* Nb2Ru2CN2 [Imm2]: HSE06 N(E) within ~0.2 eV of E_F 0.183 states/eV per atom